{"compound": "monoclinic FePd₂Te₆", "space_group": "#12", "method": "r2SCAN+rVV10", "largest spin moment within a sphere [μB]": 2.69}
{"compound": "cubic HfCoNiSn", "space_group": "#216", "method": "r2SCAN", "largest spin moment within a sphere [μB]": 1.42}
{"compound": "monoclinic Sr₂LaMn₃O₉", "space_group": "#15", "method": "r2SCAN+U", "largest spin moment within a sphere [μB]": 3.00, "best other order less best altermagnet [meV per magnetic atom]": -60}
{"compound": "orthorhombic Sc₈InAl₂", "space_group": "#71", "method": "r2SCAN", "largest spin moment within a sphere [μB]": 0.51}
{"compound": "tetragonal Cs₂NiF₅", "space_group": "#123", "method": "r2SCAN+U", "largest spin moment within a sphere [μB]": 0.91}
{"compound": "FeRh8Pt2", "space_group": "C2/m", "method": "r2SCAN", "largest spin moment within a sphere [μB]": 3.38}
{"compound": "monoclinic AgFe₂S₃", "space_group": "#14", "method": "r2SCAN", "largest spin moment within a sphere [μB]": 3.24, "best other order less best altermagnet [meV per magnetic atom]": -151}
{"compound": "orthorhombic Ni₃OF₅", "space_group": "#38", "method": "r2SCAN+U", "largest spin moment within a sphere [μB]": 1.81}
{"compound": "Li2GeVO5", "space_group": "P4/nmm", "method": "r2SCAN+U", "largest spin moment within a sphere [μB]": 0.71}
{"compound": "orthorhombic Li₃Sr₃Ni₄N₄", "space_group": "#71", "method": "r2SCAN", "largest spin moment within a sphere [μB]": 0.26}
{"compound": "rhombohedral Cu₂Cr₃SnS₈", "space_group": "#166", "method": "r2SCAN", "largest spin moment within a sphere [μB]": 2.73}
{"compound": "TlBa2Cr2F11", "space_group": "I4/mmm", "method": "r2SCAN+U", "largest spin moment within a sphere [μB]": 2.38}
{"compound": "rhombohedral La₃Ni₂RhPt₆", "space_group": "#166", "method": "r2SCAN", "largest spin moment within a sphere [μB]": 0.53}
{"compound": "Sr2Mn2Cu15", "space_group": "R-3m", "method": "r2SCAN", "largest spin moment within a sphere [μB]": 3.80}
{"compound": "full-Heusler Co2ZrGa", "space_group": "Fm-3m", "method": "r2SCAN", "largest spin moment within a sphere [μB]": 1.29}
{"compound": "tetragonal LaCoSb₂", "space_group": "#129", "method": "r2SCAN", "largest spin moment within a sphere [μB]": 1.46}